First-principles data

Within r2SCAN, the Σ3 (11-1)/(-1-15)[1-10] asymmetric tilt GB in B1-MgO (remark: from thin grains and few k-points, so it can be tenths of an eV off; the two grains' band edges are offset, which narrows the gap) is found to have an EHO − E_VBM(bulk) of 0.20 eV and a lowest empty level relative to the bulk CBM of -1.50 eV. Within PBEsol, the Σ77 (645)[11-2] symmetric tilt grain boundary in diamond-cubic Si (remark: from thin grains and few k-points, so it can be tenths of an eV off; may depend on the cell's size) is found to have an EHO − E_VBM(bulk) of -0.01 eV and a lowest empty level relative to the bulk CBM of 0.06 eV.